HSE06-D3(BJ)//r²SCAN+rVV10 run on a-Al2O3 with an areal fluorine density of 7.2×10¹⁴ cm⁻², reaction Al(HCOO)3* → Al vacancy + Al(HCOO)3(g) at a top Al atom (originally bonded to 2 O and 2 F), A = 1.11 nm² per surface cell (remark: not checked against measurements; one patch of a glass that a learned potential made; the surface is metastable, as it has a lower form) finished: energy cost of releasing the etch product from the surface into the gas phase = 3.45 eV
RPBE//r²SCAN+rVV10 run on F-terminated m-HfO2(-111) (18.3 F nm⁻²), reaction Hf(hfac)* + 3 F* → Hf vacancy + HfF3(hfac)(g) at a top Hf atom (originally bonded to already come out onto the surface, 6.3 Å from its site, and has 6 F), rebuilt surface geometry, in-plane cell area 1.31 nm² (remark: not checked against measurements; the surface has many rebuilt forms, and lower ones may exist; the surface is metastable, as it has a lower form) finished: energy cost of releasing the etch product from the surface into the gas phase = -0.16 eV
r²SCAN+rVV10 run on HfF4(100), reaction Hf(acnac)2* + 2 F* → Hf vacancy + HfF2(acnac)2(g) (acnac = 4-iminopent-2-en-2-olate) at a top Hf atom (originally bonded to 6 F), 1.52 nm² cell (remark: not checked against measurements; a state may be metastable) finished: energy cost of releasing the etch product from the surface into the gas phase = 4.10 eV
HSE06-D3(BJ)//r²SCAN+rVV10 run on amorphous AlF3, reaction AlH2* + F* → Al vacancy + AlH2F(g) at a top Al atom (originally bonded to 5 F), 1.39 nm² cell (remark: not checked against measurements; a state may be metastable; one site of one small amorphous model) finished: energy cost of releasing the etch product from the surface into the gas phase = 3.41 eV